the gas-phase reaction Ru(C2H5)Cp(CO)2 + Si(OH)4 → Ru(OSi(OH)3)(C2H5)(CO)2 + CpH, second reactant: a molecular model of a silanol, in a model with no Si-H; surface modeled: silica
functional: ωB97M-V//ωB97X-D3(BJ)
remark: not checked against measurements; the saddle lies below the separated products; another of the model's groups binds in the highest saddle, which may lie too low; part of the path wasn't followed, so the barrier may be higher
298 K activation enthalpy for the singlet channel measured from the separated-reactant asymptote: 118.6 kJ mol⁻¹

gas-phase reaction HfCpCl3 + C6H5OH → Hf(OC6H5)Cl3 + CpH, second reactant: a molecular model of a phenolic hydroxyl; surface modeled: an oxidised carbon mask, or a resist
functional: PW6B95-D3(BJ)//ωB97X-D3(BJ)
remark: not checked against measurements
298 K activation enthalpy for the singlet channel measured from the separated-reactant asymptote: 84.2 kJ mol⁻¹

the gas-phase reaction Ir(hfac)(C2H4)2 + H2 → IrH(C2H4)2 + Hhfac, hfac: hexafluoroacetylacetonato
functional: r2SCAN-D4//PBE0-D3(BJ)
remark: not checked against measurements; the saddle lies below the separated products; oxidative addition wasn't searched
single-step enthalpy barrier at 298 K from separated reactants: 93.1 kJ mol⁻¹

gas-phase conversion of Zn(C$_2$H$_5$)$_2$ to Zn(C$_2$H$_5$)I via protonolysis by HI with release of C$_2$H$_6$
functional: PBE0-D3(BJ)//ωB97X-D3(BJ)
remark: the same calculation in ωB97M-V missed its lab check on activation energies
298 K activation enthalpy for the singlet channel measured from the separated-reactant asymptote: 1.0 kJ mol⁻¹

gas-phase reaction AlCl2(NHiPr) → AlCl2(NH2) + propene
functional: ωB97M(2)//PBE0-D3(BJ)
remark: not checked against measurements
single-step enthalpy barrier at 298 K: 319.7 kJ mol⁻¹

gas-phase abstraction Rh(MeCp)(chd) + H → Rh(cyclo[C(CH2)CHCHCHCH])(chd) + H2, chd: 1,3-cyclohexadiene
functional: r2SCAN-D4//ωB97X-D3(BJ)
remark: the same calculation in ωB97M-V missed its lab check on activation energies
Δ‡H at 298 K (doublet PES, referenced to separated reactants): -4.8 kJ mol⁻¹

the gas-phase reaction Al(CH3O)Cl2 → AlHCl2 + HCHO
functional: ωB97M-V//PBE0-D3(BJ)
remark: this method missed its lab check on main-group barriers; the saddle lies below the separated products
single-step activation enthalpy at 298 K: 180.5 kJ mol⁻¹

silylation channel of the gas-phase AlCl3 + SiH4 reaction leading to Al(SiH3)Cl2 + HCl
functional: ωB97M-V//ωB97X-D3(BJ)
remark: not checked against measurements
298 K activation enthalpy for the singlet channel measured from the separated-reactant asymptote: 165.4 kJ mol⁻¹